First-principles data

Task: estimate the HSE06 hybrid DFT result for interstitial H near the interface of Hf0.5Zr0.5O2/SiO2 on Si(001) (2.8 Å into the amorphous SiO2 from interface 3, the second interface of SiO2 with Hf0.5Zr0.5O2, bonded to 1 O at charge +1, bonded to 1 Si at charge -1) (remark: one site in one model).
Answer: net spin moment (charge state -1) 0.00 μB, length of the H atom's shortest bond, to Si (charge state -1) 1.452 Å and intrinsic atomic orbital (IAO) charge of the H atom (charge state -1) -0.14 e

Task: estimate the HSE06 on r2SCAN geometries result for an In atom (bonded to 5 O at 2.00 to 2.58 Å) in In-Ga-Zn oxide (amorphous, 3:2:1 metal atomic ratio) (defect-free, melt-quenched sample 1) (remark: such values missed their lab check, which had only other elements; a learned potential made the glass).
Answer: quadrupole coupling C_Q of ¹¹⁵In -360 MHz